First-principles data

| crystal | space group | case | theory | remark | result | observed |
|---|---|---|---|---|---|---|
| bixbyite In2O3 | Ia-3 | Mo on In's site, on the In site with 6 O neighbours at a mean 2.19 Å, net spin 0 μB at charge +3 and 1 μB at charge +2 | r2SCAN | the host also self-traps holes; from an extrapolated curve; such barriers missed their lab check, and real ones can be far lower | Marcus barrier for hole capture in charge state +2 0.04 eV | - |
| tetragonal (P42/nmc) ZrO2 with La on 6.25% of the cation sites, Ti on 3.12% of the cation sites and compensating vacancies on 1.56% of the O sites | - | stress-free, one quasi-random Zr29La2TiO63 cell | r2SCAN+rVV10 | - | average Born effective charge of La 4.28 e; average Born effective charge of Zr 5.42 e; average Born effective charge of Ti 4.97 e; average Born effective charge of O -2.71 e | - |
| isolated neutral P–Xe atom pair | - | collision treated classically, repulsive wall only, lowest state found, as a function of relative translational energy | scalar-relativistic CCSD(T) | not checked against measurements | MTCS at 100 eV 4.74 Å²; MTCS at 300 eV 2.72 Å²; MTCS at 1000 eV 1.34 Å² | - |
| monoclinic (P21/c) ZrO2 with Nd on 6.25% of the cation sites and compensating vacancies on 1.56% of the O sites | - | stress-free, one quasi-random Zr30Nd2O63 cell | LDA | not checked against measurements | short lattice constant of the pseudocubic cell 5.108 Å; intermediate pseudocubic lattice constant 5.212 Å; largest of the three pseudocubic cell lengths 5.252 Å | - |
| dissociative attachment process e + AlCl₂(SH) → Cl + AlCl(SH)⁻ in the gas phase | - | - | CCSD(T)//ωB97X-D3(BJ) | not checked against measurements | thermochemical threshold at 0 K 2.82 eV | - |
| substitutional F on the O site in amorphous Ga-Zn-O (Ga:Zn = 1:2) | - | fourfold O site in the pristine host with Ga at 1.92 Å and Zn at 1.96, 1.99 and 2.09 Å, E<sub>F</sub> = E<sub>C</sub>, ½F<sub>2</sub> and ½O<sub>2</sub> as references | HSE06 (relaxed in HSE06) | a learned potential made the glass; not checked against measurements; one site in one model; the ion has left its site, so it's more like an interstitial near a neutral vacancy; includes a lasting rearrangement of the glass | formation energy in charge state -1 -0.49 eV | - |
| amorphous Ga-Zn mixed oxide with a molar Ga-to-Zn ratio of 1:1 | - | O atom (bonded to 2 Ga and 1 Zn; 2.24 Å from the defect) at an O vacancy holding one H (charge -1; as H on metal; the missing O was bonded to 2 Ga and 2 Zn; nearest metals Zn at 1.9 Å, Ga at 2.1 Å, Ga at 2.1 Å, Zn at 2.2 Å and Zn at 3.2 Å) | r2SCAN | not checked against measurements; a learned potential made the glass; metals trap two of the electrons, and in HSE06 such forms are almost never as stable as charge +1; without the cell's charged background, about 0.2 eV higher per unit of positive charge; with the core hole its sign may differ | initial-state O 1s core-level shift (CLS) from the mean O binding energy in the defect-free film -0.50 eV; initial-state O 1s core-level binding energy shift relative to the same atom in the defect-free structure -0.28 eV | - |
| W(110) with adsorbed AlBr | - | - | optB88-vdW//rev-vdW-DF2 | the same calculation in rev-vdW-DF2 missed its lab check on binding energies | harmonic ΔG<sub>ads</sub> at 200 °C, 10 Pa -1.58 eV; harmonic ΔG<sub>ads</sub> at 300 °C, 10 Pa -1.34 eV; harmonic ΔG<sub>ads</sub> at 400 °C, 10 Pa -1.11 eV | - |
| amorphous In-Zn oxide (In:Zn = 1:2) | - | In atom (neighbours O at 2.07, 2.07, 2.09 and 2.14 Å; nearest metal Zn at 3.12 Å; 2.29 Å from the defect) at an O vacancy (charge +1; the missing O was bonded to 2 In and 1 Zn; nearest metals Zn at 1.7 Å, In at 1.8 Å, In at 2.3 Å, In at 3.3 Å and Zn at 3.6 Å) | r2SCAN | not checked against measurements; a learned potential made the glass; this method's Ga and In couplings were 30 to 70% too small in two measured radicals; the isotropic part lacks core polarization; this form is never the stable one in HSE06 | a<sub>iso</sub>(¹¹⁵In) 56.9 MHz; ¹¹⁵In A-tensor principal value (smallest by absolute value) 52.5 MHz; intermediate-magnitude principal value of the ¹¹⁵In hyperfine tensor 53.5 MHz; ¹¹⁵In HFCC (largest-magnitude principal component) 64.6 MHz | - |
| reaction Ti(CH3)2(Cp)* → Ti(CH3)(Cp)* + CH3* on N/Ti-terminated TiN(100) | - | - | r2SCAN+rVV10//rev-vdW-DF2 | the same calculation in rev-vdW-DF2 missed its lab check | activation barrier relative to the adsorbed reactant 1.17 eV | - |
| phosphorus-substituted Al<sub>0.75</sub>Sc<sub>0.25</sub>N in the wurtzite structure at an anion-site concentration of 2.08% | - | zero pressure, one Al<sub>36</sub>Sc<sub>12</sub>PN<sub>47</sub> SQS | HSE06 | this method missed its lab check | computed band gap (counting any defect levels) 4.03 eV | - |
| perovskite SrTiO<sub>3</sub>/CaTiO<sub>3</sub> (111) superlattice | - | 2 cation planes alternating with 2, at zero stress, P1 space group, pseudo-cubic axes ordered a ≤ b ≤ c | PBEsol on r2SCAN+rVV10 geometries | not checked against measurements | average titanium Born charge along a 7.14 e; bb component of the Born effective charge tensor averaged over Ti sites 7.10 e; mean titanium Born dynamical charge along c 7.09 e; average oxygen Born charge along a -3.20 e; bb component of the Born effective charge tensor averaged over O sites -3.20 e; mean oxygen Born dynamical charge along c -3.20 e | - |
| SiCl<sub>4</sub> adsorbed on H-terminated Si(110), with one H on each top Si atom | - | 0.80 intact molecules per nm² | HSE06-D3//r2SCAN+rVV10 | not checked against measurements | binding energy to the surface (negative if bound) -0.42 eV | - |
| the transition state of the gas-phase silylation InCl3 + SiHCl3 → In(SiCl3)Cl2 + HCl | - | singlet path | ωB97X-D3(BJ) | - | imaginary frequency magnitude 1126 cm-1; Hirshfeld group charge Q of the atoms originating from the first reactant -0.05 e | - |
| a-In–Ga–Zn–O with cation ratio In:Ga:Zn = 3:1:1 | - | H atom (neighbours Zn at 1.70 Å (which has 4 O), Zn at 2.04 Å (4 O); nearest O at 2.28 and 2.31 Å) with the most spin in its sphere at interstitial H (charge 0; as H on metal; nearest metals Zn at 1.7 Å, Zn at 2.0 Å, In at 2.9 Å, In at 3.0 Å and In at 3.2 Å) | r2SCAN | a learned potential made the glass; the structure isn't a minimum in HSE06; this form is never the stable one in HSE06 | spin-up minus spin-down s-electron count in the atomic PAW sphere 0.240 electrons | - |
| gaseous HfF3(OH2) | - | name: aquatrifluorohafnium | ωB97M-V//ωB97X-D3(BJ) | not checked against measurements | first adiabatic ionization energy 6.13 eV | - |
| a shorted capacitor of tetragonal (P4mm) PbZr0.5Ti0.5O3 (001) between VO2-ended SrVO3(001) electrodes | - | 17 cation planes thick, ending in PbO, ordered alloy, cubic perovskite SrVO3 strained to fit the film, abrupt single-domain model, at the interface that the polarization points away from | r2SCAN+rVV10 | not checked against measurements | number of contacts per unit area between film O and electrode V atoms 6.3 per nm²; minimum d(O–V) across the interface (film O, electrode V) 1.71 Å; average length of interfacial contacts between O atoms of the film and V atoms of the electrode 1.73 Å; number of contacts per unit area between film Pb and electrode V atoms 25.2 per nm²; minimum d(Pb–V) across the interface (film Pb, electrode V) 3.49 Å; average length of interfacial contacts between Pb atoms of the film and V atoms of the electrode 3.50 Å | - |
| TiCp2Me2 adsorbed on hydroxylated α-Al2O3(0001), with 15.3 bridging OH per nm² | - | coverage 0.73 per nm², intact | r2SCAN+rVV10 | not checked against measurements | binding energy to the surface (negative if bound) -0.86 eV | - |
| a-InGaZnO<sub>4</sub> cooled at a rate of 270 × 10¹² K/s | - | Ga atom (bonded to 5 O; 3.81 Å from the defect) at interstitial H (charge -1; as H on metal; nearest metals Ga at 1.6 Å, Ga at 2.2 Å, In at 2.2 Å, Ga at 2.8 Å and Zn at 3.0 Å) | r2SCAN | not checked against measurements; a learned potential made the glass; usually not the lowest form at this charge; without the cell's charged background, about 0.2 eV higher per unit of positive charge; with the core hole its sign may differ | initial-state Ga 1s core-level shift (CLS) from the mean Ga binding energy in the defect-free film -0.07 eV; initial-state Ga 1s core-level binding energy shift relative to the same atom in the defect-free structure -0.11 eV | - |
| gaseous GeMe3(OPh) | - | name: trimethyl(phenoxy)germane | ωB97M-V without VV10//ωB97X-D3(BJ) | - | μ 2.16 D | - |
| isolated neutral Os–Pb atom pair | - | ΔE = E<sub>pair</sub> − ΣE_atom, lowest electronic state identified | scalar-relativistic LDA | not checked against measurements | energy relative to the separated atoms at R = 1 Å 357.8 eV; energy relative to the separated atoms at R = 1.1 Å 227.5 eV | - |
| titanium trialuminide | I4/mmm | F<sub>i</sub>, F incorporated from HF with loss of H<sub>2</sub>, at its preferred site coordinated to 2 Al and 1 Ti | PBEsol on rescaled r2SCAN geometries | not checked against measurements | energy of solution ΔE<sub>sol</sub> (ZPE not included) 1.50 eV; solution energy with zero-point vibrational energy (ZPVE) evaluated at the r2SCAN level 1.45 eV | - |
| aqueous complexation reaction [Au(H<sub>2</sub>O)<sub>4</sub>]³⁺ + CH<sub>2</sub>N<sub>5</sub>⁻ = [Au(CH<sub>3</sub>N<sub>5</sub>)(OH)(H<sub>2</sub>O)<sub>2</sub>]²⁺ + H<sub>2</sub>O | - | ligand, in any protonation state: 5-aminotetrazolate | DLPNO-CCSD(T)/CBS//B3LYP-D4 plus ωB97M-V/SMD solvation with no outer waters | the same calculation in ωB97M-V/SMD missed its lab check; the method's mean absolute error on like measurements is 9.5 log units | base-10 logarithm of the binding constant K at 25 °C 39.8 | - |
| HfO<sub>2</sub>(-111) (monoclinic, chlorinated surface, 9.2 Cl/nm²) | - | reaction Hf(HCOO)2* + Cl* + HCOOH(g) → Hf(HCOO)3* + HCl(g) at a top Hf atom (originally bonded to 4 O and 3 Cl), 1.31 nm^2 surface supercell | HSE06-D3(BJ)//r2SCAN+rVV10 | not checked against measurements; includes the strain of a crowded layer; may include a rearrangement of the surface | reaction energy of the ligand uptake step -0.10 eV | - |
| SiOCH model surface of methylated a-SiO<sub>2</sub> (2.8 Si-CH<sub>3</sub>/nm², 1.4 OH/nm²) | - | reaction BuNH2 → C4H10N* + H* (by N-H scission, opening one of the surface's Si-O bonds; BuNH2 = butylamine), 10 Pa gas pressure, 1.45 nm² cell | transition-state theory on r2SCAN+rVV10 | this method missed its lab check on sticking probabilities; a lower path may exist; one patch of a glass that a learned potential made; the slab may have a lower form; with estimated vibrations | log10 of the pre-exponential factor for the reaction from the adsorbed state in s⁻¹ at 250 °C 12.5; decadic logarithm of the rate coefficient in s⁻¹ for reaction out of the adsorbed state at 250 °C -2.8 | - |
| aqueous-phase scission of the Si-O linkage by HF in the Si(CH<sub>3</sub>)<sub>2</sub>(OH)-OSi(OH)<sub>3</sub> cluster representing a low-κ SiCOH dielectric | - | associative attack at 1 molar etchant, with 3 more water molecules included explicitly | PBE0-D3(BJ)/SMD//B3LYP-D4 | this method missed its lab check; the change with temperature is unreliable | log10 of the per-bond transition state theory rate in s⁻¹ at 80 °C in 1 M etchant -1.3 | - |
| the gas-phase reaction BMe2F → BMe2 + F | - | - | CCSD(T)//PBE0-D3(BJ) | not checked against measurements | BDE_298 707.6 kJ/mol | - |
| Gd–Ge co-doped polar o-phase ZrO<sub>2</sub> (Pca2_1) with Gd on 12.5% and Ge on 6.25% of cation sites, compensated by vacancies on 3.12% of O sites | - | σ = 0, Zr<sub>26</sub>Gd<sub>4</sub>Ge<sub>2</sub>O<sub>62</sub> SQS (one configuration), monodomain, direction 1 = longest axis, direction 3 = +P defined from the fluorite structure | PBEsol | not checked against measurements; the polar phase is strongly distorted | stiffness tensor element c<sub>11</sub> 284 GPa; stiffness tensor element c<sub>22</sub> 349 GPa; stiffness tensor element c<sub>33</sub> 332 GPa; stiffness tensor element c<sub>23</sub> 115 GPa; stiffness tensor element c<sub>13</sub> 98 GPa; stiffness tensor element c<sub>12</sub> 117 GPa | - |
| bare Cu(111) slab | - | reaction [I]* + Ru(EtCp)2 → EtCp* + [I]Ru(EtCp) (Ru(EtCp)2 = bis(ethylcyclopentadienyl)ruthenium) at a full inhibitor layer of iodoethane (bound by EtI → C2H5* + I*; 2.7 per nm²), 10 Pa gas pressure, 1.48 nm² cell | transition-state theory on optB88-vdW//r2SCAN+rVV10 | not checked against measurements; no saddle was found; the products lie above the transition state; with estimated vibrations | log10 of the net rate per site in s⁻¹ at 150 °C, ignoring competing reactions -32.2; log10 of the net rate per site in s⁻¹ at 250 °C, ignoring competing reactions -25.5; log10 of the net rate per site in s⁻¹ at 350 °C, ignoring competing reactions -20.9 | - |
| 4H-silicon carbide | - | Mg<sub>i</sub> | HSE06 + a hydrogenic model with r2SCAN's band mass | a lower state may be missing; the host's gap may be too narrow; this method missed its lab check | (2+/1+) level relative to the valence band maximum 2.95 eV; (2+/1+) level's depth below the conduction band minimum 0.19 eV; (1+/0) level relative to the valence band maximum 3.09 eV; donor ionization energy (1+/0) 0.05 eV | - |
| beta-gallium oxide | C2/m | N<sub>O</sub>, global-minimum configuration found for each charge state | HSE06 | its two charges lie on unlike sites or axes; not checked against measurements | acceptor ionization energy (0/1−) 2.47 eV; rate of change with pressure of E<sub>T</sub> − E<sub>V</sub> for the (0/-1) level 10 meV/GPa; pressure coefficient of E<sub>C</sub> − ε(0/-1) 36 meV/GPa | Ga2O3 (β, C2/m): defect level above the valence band 0.165 eV (film, for N, acceptor) |
| the gas-phase reaction TaCl4(NiPr2) → TaCl4(NHiPr) + propene | - | - | PBE0-D3(BJ) | - | imaginary frequency of the transition state (absolute value) 387 cm-1; transition-state C-H bond length (bond being broken) 1.153 Å; transition-state N-C bond length (bond being broken) 2.914 Å; N···H separation in the TS structure for the nascent bond 2.007 Å | - |